{"formula": "CH3NCH2 adsorbed on the Mo (111) facet", "xc": "detailed balance with unit sticking on r²SCAN+rVV10//rev-vdW-DF2", "remark": "the same calculation in rev-vdW-DF2 missed its lab check on binding energies", "lg(k_des/s⁻¹) at T = 200 °C": -9.5, "lg(k_des/s⁻¹) at T = 300 °C": -4.8, "lg(k_des/s⁻¹) at T = 400 °C": -1.5}